First-principles data

W in #229, interstitial H (H$_{i}$) diffusion, at the highest-energy saddle point for 3D diffusion, H coordinated by 3 W by DFT-r2SCAN -> minimum H-W distance 1.77 Å, distance between the H atom and the closest W site of the perfect lattice 1.67 Å, jump length λ of the hydrogen atom 1.12 Å
WN in #221, H$_{i}$ center, most favorable position, H 6-fold coordinated by W by DFT-r2SCAN -> minimum H-W distance 2.08 Å, distance between the H atom and the closest W site of the perfect lattice 2.05 Å